Computed values

1. a-MoO3 with 4.1 OH/nm² (Mo native oxide model), reaction Ru(tmm)(CO)3 → Ru(tmm)(CO)2* + CO (Ru(tmm)(CO)3 = tricarbonyl(trimethylenemethane)ruthenium) at a full inhibitor layer of acetic acid (bound by AcOH + OH* → C2H3O2* + H2O; 4.1 per nm²), 1.46 nm² cell: optB88-vdW//r2SCAN+rVV10 (remark: not checked against measurements; from a constrained structure, not a true saddle; one patch of a glass that a learned potential made; the reference layer relaxed to a lower form) energy of the transition state with respect to the separated reactants 0.95 eV, change in transition-state energy on inhibition, inhibited minus uninhibited, most favourable site on each surface 0.05 eV
2. amorphous Si40C44H60 (SiC:H, [H] = 42 at.%), reaction Si-Si + NH3 → Si-NH2 + H-Si of one molecule with one Si-Si bond, at one 2.33 Å bond picked as typical, with the attacked Si bonded to 1 H, 1 C and 2 Si, and the leaving Si to 3 C and 1 Si at angles of 99°, 103° and 114° to the bond: r2SCAN on r2SCAN+rVV10 geometries (remark: barely checked against measurements; the glass is a bond-switching model; probably about 0.2 eV too low, to judge by coupled cluster on molecules) energy of the activated complex relative to the free gas and the bare glass 3.04 eV
3. SiOCH model surface of methylated a-SiO2 (2.8 Si-CH3/nm², 1.4 OH/nm²), reaction [CHO2]* + Ru(EtCp)2 → EtCp* + [CHO2]Ru(EtCp) (Ru(EtCp)2 = bis(ethylcyclopentadienyl)ruthenium) at a full inhibitor layer of HCOOH (bound by HCOOH + OH* → CHO2* + H2O; 1.4 per nm²), less one molecule per cell,, 1.45 nm² cell: optB88-vdW//r2SCAN+rVV10 (remark: not checked against measurements; from a constrained structure, not a true saddle; one patch of a glass that a learned potential made; the slab may have a lower form) energy of the transition state with respect to the separated reactants 2.43 eV, activation barrier relative to the adsorbed state 3.31 eV
4. clean W(110), reaction Mo(CO)6 → Mo(CO)5* + CO* at a full inhibitor layer of thiophene (bound by thiophene → C4H4S*; 2.7 per nm²), 1.48 nm² cell: rev-vdW-DF2//r2SCAN+rVV10 (remark: not checked against measurements; the top may be a constrained point on the way into the layer) energy of the transition state with respect to the separated reactants 0.40 eV, change in transition-state energy on inhibition, inhibited minus uninhibited, most favourable site on each surface 5.24 eV
5. amorphous Ta2O5 substrate (OH density 4.7/nm²) after the Ru(EtCp)2 precursor chemisorbs on O-H* and loses one ligand as EtCpH to leave O-Ru(EtCp)*, reaction Ru(EtCp)* + H2 → RuH* + EtCpH, 1.27 nm² cell: HSE06-D3(BJ)//r2SCAN+rVV10 (remark: not checked against measurements; a lower path may exist; one patch of a glass that a learned potential made; the saddle covers only part of the step; the slab has a lower form) energy of the transition state with respect to the separated reactants 0.97 eV
6. amorphous Si3N4, surface groups: 4.3 NH2/nm² + 4.3 NH/nm², reaction N-H* + Ru(tmm)(CO)3 → N-Ru(CO)3(tmm·H)* (Ru(tmm)(CO)3 = tricarbonyl(trimethylenemethane)ruthenium) at a full inhibitor layer of butylamine (bound by BuNH2 → C4H11N*; 1.7 per nm²), 1.16 nm² cell: HSE06-D3(BJ)//r2SCAN+rVV10 (remark: not checked against measurements; a higher saddle may lie on the way; an unconfirmed saddle; its edge-sharing tetrahedra may be unusually reactive; one patch of a glass that a learned potential made; the slab has a lower form) energy of the transition state with respect to the separated reactants 0.62 eV, activation barrier relative to the adsorbed state 1.41 eV, change in transition-state energy on inhibition, inhibited minus uninhibited, most favourable site on each surface 0.27 eV
7. amorphous Al2O3 with 7.2 OH per nm², reaction O-[C4H12NSi]* + MoO2Br2 → O-MoOBr2(O[C4H12NSi])* at a full inhibitor layer of bis(dimethylamino)dimethylsilane (bound by SiMe2(NMe2)2 + H* → SiC4H12N* + C2H7N; 1.8 per nm²), 1.11 nm² cell: HSE06-D3(BJ)//r2SCAN+rVV10 (remark: not checked against measurements; from a constrained structure, not a true saddle; one patch of a glass that a learned potential made; the slab has a lower form) energy of the transition state with respect to the separated reactants 1.11 eV, activation barrier relative to the adsorbed state 2.64 eV
8. bare Ru(0001), reaction Ru(EtCp)2 → C14H17Ru* + H* (by C-H scission; Ru(EtCp)2 = bis(ethylcyclopentadienyl)ruthenium) at a full inhibitor layer of butanethiol (bound by BuSH → C4H9S* + ½ H2; 5.7 per nm²), 1.57 nm² cell: optB88-vdW//r2SCAN+rVV10 (remark: not checked against measurements; a structure isn't fully relaxed; from a constrained structure, not a true saddle) energy of the transition state with respect to the separated reactants 4.60 eV, activation barrier relative to the adsorbed state 5.35 eV, change in transition-state energy on inhibition, inhibited minus uninhibited, most favourable site on each surface 6.28 eV
9. amorphous HfO2 with 6.7 OH per 100 Å² of surface, reaction O-H* + HfI4 → O-HfI3* + HI at a full inhibitor layer of aniline (bound by aniline + OH* → C6H6N* + H2O; 4.2 per nm²), 1.19 nm² cell: HSE06-D3(BJ)//r2SCAN+rVV10 (remark: not checked against measurements; a higher saddle may lie on the way; one patch of a glass that a learned potential made) energy of the transition state with respect to the separated reactants 1.48 eV, activation barrier relative to the adsorbed state 2.32 eV, change in transition-state energy on inhibition, inhibited minus uninhibited, most favourable site on each surface 4.09 eV
10. clean Cu(111), reaction RuO4 → RuO3* + O* at a full inhibitor layer of butylphosphonic acid (bound by BuPO3H2 → PC4H10O3* + ½ H2; 5.4 per nm²), 1.48 nm² cell: optB88-vdW//r2SCAN+rVV10 (remark: not checked against measurements; a higher saddle may lie on the way; from a constrained structure, not a true saddle; the inhibitors move aside, over an unknown barrier) energy of the transition state with respect to the separated reactants 1.97 eV, change in transition-state energy on inhibition, inhibited minus uninhibited, most favourable site on each surface 3.86 eV
11. TiN(100) (clean surface), reaction Mo(PhEt)2 → C16H19Mo* + H* (by C-H scission, on the surface's metal atoms; Mo(PhEt)2 = bis(ethylbenzene)molybdenum) at a full inhibitor layer of butanethiol (bound by BuSH → C4H9S* + ½ H2; 5.6 per nm²), 1.78 nm² cell: rev-vdW-DF2//r2SCAN+rVV10 (remark: not checked against measurements; a structure isn't fully relaxed; from a constrained structure, not a true saddle; the inhibitors move aside, over an unknown barrier; the reference layer relaxed to a lower form) energy of the transition state with respect to the separated reactants 4.16 eV, change in transition-state energy on inhibition, inhibited minus uninhibited, most favourable site on each surface 3.98 eV
12. amorphous TiO2 with 4.1 OH per 100 Å² of surface, reaction [C5H7O2]* + Ru(tmm)(CO)3 → [C5H7O2]Ru(tmm)(CO)2* + CO (Ru(tmm)(CO)3 = tricarbonyl(trimethylenemethane)ruthenium) at a full inhibitor layer of acetylacetone (enol) (bound by Hacac + OH* → C5H7O2* + H2O; 2.0 per nm²), 1.46 nm² cell: optB88-vdW//r2SCAN+rVV10 (remark: not checked against measurements; one patch of a glass that a learned potential made) energy of the transition state with respect to the separated reactants 0.73 eV, activation barrier relative to the adsorbed state 1.77 eV, ΔE, separated reactants → adsorbed products 0.60 eV, ΔE_rxn (separated reactants → separated products) 0.84 eV